Crystal; Symmetry; System; Theory; Remark; Result
amorphous In-Ga-Zn oxide (In:Ga:Zn = 5:1:6); -; 6 Ga atoms, defect-free, quenched sample 6; DFT-r2SCAN; "not checked against measurements; a learned potential made the glass"; mean initial-state Ga 1s binding-energy shift (of the 5 bonded to 4 O, relative to the mean of all) -0.01 eV
Ni(CH3N(CH3)CH2C(CH3)O)* → Ni* + CH3N(CH3)CH2C(CH3)O* on the Al-terminated NiAl(100) surface; -; -; harmonic transition-state theory on rev-vdW-DF2; "this method missed its lab check on barriers; an earlier saddle may be higher"; "log10 of the forward rate constant in s⁻¹ (200 °C) 7.1; log10 of the forward rate constant in s⁻¹ (300 °C) 8.0; log10 of the forward rate constant in s⁻¹ (400 °C) 8.6; log10 of the backward rate constant in s⁻¹ (300 °C, per site at unit coverages) 5.1"
the reaction N2O* → N2* + O* on Ir(111) precovered with 9.7 O per nm²; -; 1.03 nm² cell; optB88-vdW//rev-vdW-DF2; "not checked against measurements; the search may have missed a lower arrangement of the layer"; reaction energy (each species adsorbed separately) -1.04 eV
monolayer of MoS2; -; one impact of a neutral 25 eV Kr atom, incident along the normal, on a line that passes 1.44 Å from S at the top and 1.89 Å from S at the top, slab at 0 K, depths below the host's highest atom, negative above it; r²SCAN molecular dynamics; one trajectory, not a mean; "kinetic energy of the projectile (at 95 fs) 0.08 eV; kinetic energy of the projectile (at 167.2 fs) 3.92 eV; kinetic energy of the projectile (at 186 fs) 6.81 eV; kinetic energy of the projectile (at 201.9 fs) 7.92 eV; kinetic energy of the projectile (at 231.7 fs) 8.40 eV"
Ti(CH3) adsorbed on Al-terminated Al3Ti(110) precovered with 5.7 Al(CH3) per nm²; -; 1.4 nm² cell; r²SCAN+rVV10//rev-vdW-DF2; "the same calculation in rev-vdW-DF2 missed its lab check on clean surfaces; the layer has a lower arrangement that the search missed; the search may have missed a lower arrangement of the layer"; "formation energy (against Ti(s), CH4(g) and H2(g)) 0.09 eV; change in adsorption energy from the clean surface (positive if weaker) -0.39 eV"
surface reaction CH3OH(ads) → CH3(ads) + OH(ads) on C2H5-covered Ru(0001) (5.9 C2H5 per nm²); -; 1.02 nm² cell; rev-vdW-DF2; "this method missed its lab check on clean surfaces' barriers; the program warned about an electronic state; a lower path, on which other bonds change too, may exist"; "activation barrier from the adsorbed reactant 2.22 eV; reverse activation barrier from the separately adsorbed products 2.33 eV; energy of the transition state relative to the gas-phase reactant 1.90 eV"
wurtzite ZnO with yttrium substituted on 12.5% of cation sites and a compensating cation-vacancy concentration of 6.25% of cation sites; -; stress-free, one quasi-random Zn39Y6O48 cell, single domain; DFT (LDA); the same calculation in r2SCAN+rVV10 missed its lab check; "piezoelectric constant d33 13.7 pm/V; piezoelectric constant d31 -6.0 pm/V; piezoelectric constant d15 -13.4 pm/V; piezoelectric constant d33,f of a clamped film (along c) 7.97 pm/V"
Si2N2O; Cmc21; Bi on Si's site, charge -2, spin 1/2, about C1 symmetry, nucleus: Si with 1 O at 1.63 Å and 3 N at 1.64 to 1.79 Å, 2.95 Å from the atom with the most spin; DFT-HSE06; "this charge is never the stable one; the isotropic part lacks core polarization"; "isotropic ²⁹Si hyperfine coupling a 3.85 MHz; axial ²⁹Si hyperfine coupling b (A∥ = a + 2b) 0.21 MHz"
wurtzite BeO; P63mc; vacancy of O, net spin 0 μB at charge +2 and 1 μB at charge +1; HISS; such values missed their lab check; "emission width at 0 K (electron capture at charge +2) 0.91 eV; emission width at 0 K (hole capture at charge +1) 0.98 eV"
alpha-Al2O3; R-3c; interstitial Ta, net spin 0 μB at charge +3 and 1 μB at charge +2, in a metastable form at charge +2; DFT-r2SCAN; "one charge is never the lowest (negative U); it has rearranged away from the named sites; such values missed their lab check"; "emission width at 0 K (electron capture at charge +3) 0.65 eV; emission width at 0 K (hole capture at charge +2) 0.68 eV"
C; Fd-3m; S on C's site, net spin 1 μB at charge +1 and 0 μB at charge 0; HISS; this method missed its lab check; "transition level above valence band (+1/0) 4.30 eV; transition level below conduction band (+1/0) 1.72 eV"
amorphous In-Ga-Zn-O (In:Ga:Zn = 2:2:1); -; "O atom (of a hydroxyl; neighbours Zn at 2.02 Å (which has 4 O), In at 2.12 Å (5 O); H at 0.978 Å; 0.98 Å from the defect) at interstitial H (charge +1; as a hydroxyl; nearest metals Zn at 2.4 Å, In at 2.4 Å, Zn at 2.6 Å, Ga at 2.7 Å and Zn at 2.9 Å)"; LAK with a full core hole on r²SCAN geometries; "such values missed their lab check; a learned potential made the glass"; "shift of the onset of the O K-edge absorption (relative to the same atom without the defect) 2.22 eV; shift of the centroid of the O K-edge absorption (relative to the same atom without the defect) 0.86 eV"